DFT results

OH-terminated amorphous HfO2 (6.7 OH nm⁻²), H2O adsorbed on a full inhibitor layer of CF3COOH (bound by CF3COOH + OH* → C2O2F3* + H2O; 4.2 per nm²), 1.19 nm² supercell by r2SCAN+rVV10 (remark: one patch of a glass that a learned potential made) -> shortest adsorbate–surface O–Hf distance (O of the adsorbate, Hf of the surface) 2.30 Å, shortest adsorbate–surface H–O distance (H of the adsorbate, O of the surface) 1.74 Å, largest O-H bond stretch on adsorption 3 %, net molecular charge in the adsorbed state (Bader partitioning) 0.01 e